Calculated properties

Within r²SCAN, InAsO3 (R3m) is found to have a hole effective mass (harmonic mean over directions) of 2.192 m_0.

ordered CdSiAs0.5P1.5 (C2) was studied in mTASK, where its hole effective mass (harmonic mean over directions) equals 0.311 m_0.

Ca2MnO3 (P-3m1) was studied in GGA-PBEsol (remark: doubtful), where its hole effective mass (harmonic mean over directions) equals 3.641 m_0.

Within r²SCAN, Cu2CdGeTeSSe2 (Cm) (remark: doubtful: the gap is so narrow that the bands may be inverted) is found to have a hole effective mass (harmonic mean over directions) of 0.162 m_0.